AlSiP (P3m1, no. 156) | QSGW | computed band gap: 1.84 eV
W2RuNi intermetallic (I4/mmm, no. 139) | hybrid DFT (HSE06) | computed band gap: 0.00 eV
Hf4Nb4InSn intermetallic (Cmmm, no. 65) | HSE12s | computed band gap: 0.00 eV
Ba3Lu2O6 (barium lutetium oxide) (I4/mmm, no. 139) | DFT (r2SCAN) | computed band gap: 2.76 eV